RPBE//rev-vdW-DF2 predicts that Si3H8(ads) → SiH3SiHSiH3(ads) + H(ads) over Cl-precovered (7.2 per nm²) Ru/Si-terminated RuSi(110) of the CsCl type (slab cell with a surface area of 0.97 nm²) (remark: the surface itself rearranges; the layer rearranges into a higher form than its reference, and a lower one may exist; an adsorbate has partly split; an adsorbed state may be short-lived; the barrier may be too high, as the path starts above the reactants' lowest state) has a reverse activation barrier from the separately adsorbed products of 0.89 eV.
optB88-vdW//rev-vdW-DF2 predicts that hydrogen loss from adsorbed HCHO (HCHO* → HCO* + H*) on the Ru(0001) slab carrying 1.9 preadsorbed C5H4Me groups per nm² (slab cell with a surface area of 1.59 nm²) (remark: the same calculation in rev-vdW-DF2 missed its lab check on clean surfaces' barriers; an adsorbed state may be short-lived) has a reverse activation barrier from the separately adsorbed products of 0.65 eV.
RPBE//rev-vdW-DF2 gives the reaction WBr* → W* + Br* on Si-terminated tetragonal WSi2(112) precovered with 14.5 Si per nm² (1.24 nm² cell) (remark: an adsorbed state may be short-lived; the barrier may be too high, as the path starts above the reactants' lowest state; the search may have missed a lower arrangement of the layer) a reverse activation barrier from the separately adsorbed products of 0.87 eV.
r²SCAN+rVV10//rev-vdW-DF2 gives CH3CH2I(a) → CH2CH2I(a) + H(a) on the Mo(110) surface with a preadsorbed iodine density of 5.3 atoms/nm² (slab cell with a surface area of 1.12 nm²) (remark: the same calculation in rev-vdW-DF2 missed its lab check on clean surfaces' barriers; the layer rearranges into a higher form than its reference, and a lower one may exist; the barrier may be too high, as the path starts above the reactants' lowest state; the saddle is mainly another motion than the bond's breaking; further bonds break past the saddle) a reverse activation barrier from the separately adsorbed products of 0.29 eV.
RPBE//rev-vdW-DF2 predicts that SiH3Cl* → SiH2Cl* + H* over Si-terminated Mo3Si(110) in the presence of 3.7 PF3 per nm² (slab cell with a surface area of 1.35 nm²) (remark: the layer rearranges into a higher form than its reference, and a lower one may exist) has a reverse activation barrier from the separately adsorbed products of 0.38 eV, an energy of the transition state relative to the gas-phase reactant of 0.47 eV and an energy of the transition state less that on the clean surface, both relative to the gas of 1.20 eV.
optB88-vdW//rev-vdW-DF2 predicts that the reaction Co(iPr-dad)2* → Co(iPr-dad)* + iPr-dad* on Co/Si-terminated CoSi(100) precovered with 15.4 Si per nm² (1.56 nm² cell, iPr-dad: 1,4-diisopropyl-1,4-diazabutadiene) (remark: the same calculation in rev-vdW-DF2 missed its lab check on clean surfaces' barriers; the surface itself rearranges; the layer rearranges into a higher form than its reference, and a lower one may exist; an adsorbed state may be short-lived; the barrier may be far too high, as the path may not begin at the reactant's lowest pose; the layer is metastable; only an estimate, as no saddle converged) has a reverse activation barrier from the separately adsorbed products of 3.02 eV.
RPBE//rev-vdW-DF2 predicts that SiH3CH3* dissociation to SiH2CH3* and H* on the Ni/Si-terminated NiSi(111) surface with 2.6 preadsorbed Si atoms per nm² (slab cell with a surface area of 1.16 nm²) has a reverse activation barrier from the separately adsorbed products of 1.29 eV, an energy of the transition state relative to the gas-phase reactant of 0.73 eV and an energy of the transition state less that on the clean surface, both relative to the gas of 0.25 eV.
RPBE//rev-vdW-DF2 predicts that the reaction SiH2Cl2* → SiH2Cl* + Cl* on Ni-terminated δ-Ni2Si(100) (axes b < a < c) precovered with 2.9 PF3 per nm² (1.05 nm² cell) (remark: the layer rearranges into a higher form than its reference, and a lower one may exist; the barrier may be too low, as DFT didn't follow the whole path) has a reverse activation barrier from the separately adsorbed products of 1.08 eV, an energy of the transition state relative to the gas-phase reactant of 0.33 eV and an energy of the transition state less that on the clean surface, both relative to the gas of 0.66 eV.